{"compound": "Sr3Ir2O9", "space_group": "R-3c", "method": "r2SCAN meta-GGA", "m* of holes parallel to the (001) plane [m_e]": 7.0, "effective mass of holes in the c direction [m_e]": 1.8}
{"compound": "RbSrTaS4", "space_group": "P21/m", "method": "r2SCAN+rVV10", "b-axis hole mass mh,b [m_e]": 0.56, "hole effective mass at 18° from [10−1] [m_e]": 3.7, "hole effective mass at 3° from [101] [m_e]": 12}
{"compound": "AgNbBr6", "space_group": "R-3", "method": "r2SCAN+rVV10", "m* of holes parallel to the (001) plane [m_e]": 1.8, "effective mass of holes in the c direction [m_e]": 2.4}
{"compound": "C7H3OClF2", "space_group": "P-1", "method": "r2SCAN+rVV10", "mh* (19° from b*) [m_e]": 1.9, "m* of holes at 14° from the a-axis [m_e]": 3.2}
{"compound": "Ba6Bi2AsP", "space_group": "P21/c", "method": "r2SCAN+rVV10", "b-axis hole mass mh,b [m_e]": 1.6, "mh at 11° to [001] [m_e]": 2.0, "hole effective mass at 11° from the normal to the bc plane [m_e]": 2.1}
{"compound": "Zn2TiO4", "space_group": "C2", "method": "r2SCAN meta-GGA", "hole effective mass at 19° from the normal to the ab plane [m_e]": 3.2, "m* of holes at 19° from the a-axis [m_e]": 6.1, "b-axis hole mass mh,b [m_e]": 10}
{"compound": "Sr3Te2Se", "space_group": "P-3m1", "method": "r2SCAN+rVV10", "m* of holes parallel to the (001) plane [m_e]": 0.58, "effective mass of holes in the c direction [m_e]": 1.0}
{"compound": "KNbV2O8", "space_group": "Pnma", "method": "r2SCAN meta-GGA", "b-axis hole mass mh,b [m_e]": 7.4, "effective mass of holes in the c direction [m_e]": 11, "hole effective mass along the a axis [m_e]": 17}